First-principles data

Task: estimate the DFT-PBEsol result for Pb5S2SeTe2 (I4mm) (+2.4% biaxial strain in the (110) plane, other dimensions held).
Answer: E_strained − E_unstrained 10.15 meV atom⁻¹ and mean in-plane normal stress in the tension-positive convention 2.156 GPa

Task: estimate the r2SCAN+D3(BJ) result for C8H16N2O8S2 (P-1, no. 2) (under uniaxial strain of -1% in the [001] direction) (remark: doubtful).
Answer: hole eff. mass (directional harmonic avg.) 7.169 mₑ